Computed values

| Crystal | Case | Method | Remark | ¹⁷O quadrupole coupling constant (C_Q) [MHz] |
|---|---|---|---|---|
| InGaZnO4 in the amorphous phase | O atom (bonded to 1 In, 1 Ga and 1 Zn; 3.69 Å from the defect) at an O vacancy (charge 0; the missing O was bonded to 1 In and 2 Ga; nearest metals Ga at 1.9 Å, In at 2.2 Å, Ga at 3.0 Å, In at 3.0 Å and Zn at 3.5 Å) | HSE06 on r2SCAN geometries | such values missed their lab check; a learned potential made the glass; includes a lasting rearrangement of the glass | 4.12 |